NbO$_{10}$V$_3$ (P$\bar{4}$m2, tetragonal); HSE; computed bandgap energy 2.6 eV
Ag3AuGa (Pnma); r²SCAN; formation energy from the elements 0.0 eV/atom
LaLiSb(10$\bar{1}$1) surface (P6$_3$/mmc, hexagonal); r²SCAN (remark: on (10−11), C next to La, H to La and Li); r2SCAN energy of CH$_4$ fragments coadsorbed on neighboring sites -0.87 eV
Ni3Pt2 (P-1); r²SCAN; volumetric mass density 14.77 g/cc; energy relative to competing phases 39 meV atom⁻¹; E$_{coh}$ 5.14 eV/atom; DOS at the Fermi level 0.91 per eV per atom
Hf$_7$O$_{16}$Si (P1, triclinic), iron substituting for silicon; r2SCAN, against HSE06's band edges; donor CTL below the CB minimum 4.83 eV; acceptor level position above E$_v$ 1.53 eV; depth of the defect's deepest level from the nearer band edge 2.22 eV
AsCaCo$_2$N (Cmcm, orthorhombic); r2SCAN+rVV10; magnetic moment per atom 0.0 μ_B/atom
Ga$_2$O$_8$V$_3$ (Cmce, orthorhombic); r²SCAN; rigidity modulus 72 GPa; Young modulus 191 GPa
Tl2HgSnTe4 (I-42m); r2SCAN+rVV10; computed minimum direct band gap 0.61 eV